Calculated properties

Ga2In3P4Sb (R3m, No. 160), +1.6% (0001) biaxial strain by DFT (r2SCAN) => average volume per atom 25.8 Å^3/atom
InAl3P2Bi2 (Amm2) by optB88-vdW => maximum zone-centre vibrational frequency of the computational cell 345.7 cm-1
Mg6TeS5 (Cm, No. 8) by PET-OMat-S+D3(BJ) (machine-learned potential) => formation enthalpy -1.27 eV/atom
Cd2Mg2KP3 (R-3m, No. 166), with the lattice vectors of KMg2Cd2As3 by DFT (r2SCAN) => average nearest-neighbor distance 2.697 Å, average distance from the P site to the atoms in its nearest-neighbour shell 2.737 Å
SnMg4Ge (P4/mmm, No. 123) by DFT (LDA) => average volume per atom 22.6 Å^3/atom
ZnPt2Mo (P4/mmm, No. 123), with the lattice vectors of MoRh2Zn by hybrid DFT (HSE06) => electronic DOS in a window of about ±0.2 eV centered on the Fermi energy 0.491 states/eV per atom, Fermi velocity averaged over the Fermi surface 4.956 10⁵ m/s
YMg6Ca (P-6m2, No. 187) by r²SCAN-L => average volume per atom 25.1 Å^3/atom
CuIrSc2 (Immm, No. 71) by r²SCAN+SOC => electronic DOS in a window of about ±0.4 eV centered on the Fermi energy 0.540 states/eV per atom